DFT results

1T-CrTe2 by r2SCAN+D3 (remark: D3 may have made this false) → E_form -0.40 eV atom⁻¹